Computed values

tetragonal Zn3SiO5 (P4/nmm, no. 129), +0.5% (001) biaxial strain
functional: GGA-PBE
strain energy per atom: 0.252 meV per atom
average of the two in-plane principal stresses (tension taken as positive): 0.951 GPa

tetragonal VTaO4 (I-4m2, no. 119), -3% equibiaxial strain in (110), other strain components zero
functional: GGA-PBEsol
average nearest-neighbor distance: 1.937 Å
shortest V–neighbor distance in the first coordination shell: 1.938 Å
maximum distance from V to its first-shell neighbors: 2.015 Å

HfZr2CrN4 (C2/m)
functional: r2SCAN meta-GGA
Cr-site bond length averaged over the 6 nearest neighbours: 2.160 Å

trigonal Ga3B3N5As (P3m1, no. 156)
functional: rev-vdW-DF2
N(E) within ~0.4 eV of EF: 0.108 states/eV per atom

rhombohedral BaAl2SnO6 (R32, no. 155)
functional: rigid-ion Morse (force field)
remark: without LO-TO splitting
highest phonon wavenumber at q = 0 (without LO–TO splitting): 847 cm^-1

monoclinic Ge3Si2C7 (Cm, no. 8), +2.4% (100) biaxial strain
functional: GGA-PBE
cell length a: 18.43 Å
unit-cell parameter b: 2.933 Å
cell parameter along the c axis: 5.196 Å
volumetric mass density: 4.241 g/cm3
average nearest-neighbor distance: 1.736 Å
shortest Ge–neighbor distance in the first coordination shell: 1.914 Å

cubic perovskite barium lithium hydride
functional: PBE0@PBE
calculated band gap: 3.92 eV

tetragonal beryllium monoxide (P42/mnm, no. 136), -1% (001) biaxial strain
functional: GGA-PBEsol
εs: 6.8
measured: unstrained BeO (P63mc): static permittivity = 6.7 (at 1 GHz)

hcp Y (P63/mmc), +1.5% uniaxial strain along [11-20], other dimensions held
functional: r2SCAN meta-GGA
lowest optical phonon frequency at Γ (imaginary shown as negative): 86.25 cm^-1

monoclinic MgSn3O4 (Cm, no. 8)
functional: GGA-PBE
heat of formation: -1.53 eV/atom

hexagonal LiFeGeO4 (P6222, no. 180)
functional: PBE+U
average volume per atom: 15.8 Å3/atom

Sr2AlNbO6 (P4/mmm), +1.5% uniaxial strain along [100], other dimensions held
functional: HSE06@PBE
calculated band gap: 2.51 eV

trigonal Ga2AlAs3 (P3m1, no. 156)
functional: HSE06 hybrid DFT
calculated band gap: 1.21 eV

orthorhombic WSiC2 (Pmn21, no. 31), +2.25% equibiaxial strain in (010), other strain components zero
functional: GGA-PBEsol
average nearest-neighbor distance: 1.941 Å
shortest C–neighbor distance in the first coordination shell: 1.912 Å
maximum distance from C to its first-shell neighbors: 2.123 Å

orthorhombic Au4In7Sb (Amm2, no. 38), at a pressure of 3 GPa
functional: LAK
N(E) within ~0.4 eV of EF: 0.317 states/eV per atom

cubic MgLa4Mn (F-43m, no. 216)
functional: GGA-PBE
cell length a: 14.37 Å